## clean Cu(111) + 6.1 F/nm², recoil ejection of CuF from the surface, single trajectory, E_recoil = 5.356 eV, whole-group kick of CuF (shared ligands counted) outward along the surface normal, 9 Cu-Cu + 2 F-Cu anchoring bonds, Cu depth 1.44 Å below the highest atom, 0.66 nm² cell at 0 K
r2SCAN molecular dynamics results
remark: may be off, as the trajectory didn't conserve energy well
magnetic moment within the CuF's atomic spheres (at 15.46 fs): 0.00 μB
magnetic moment within the CuF's atomic spheres (at 31.11 fs): 0.00 μB
magnetic moment within the CuF's atomic spheres (at 47.9 fs): 0.00 μB
magnetic moment within the CuF's atomic spheres (at 70.34 fs): 0.00 μB
magnetic moment within the CuF's atomic spheres (at 93.23 fs): 0.00 μB
magnetic moment within the CuF's atomic spheres (at 119.38 fs): 0.00 μB